indium in place of an palladium atom in amorphous Pd80Si20, sample mean, one value per site | PBEsol on r²SCAN geometries (remark: not checked against measurements; a learned potential made the glass; some hops end in hardly any well; only 2 sites gave a value; sites were chosen for an easy hop of the host's atom) | vacancy-mediated migration barrier into an adjacent Pd vacancy: 0.17 eV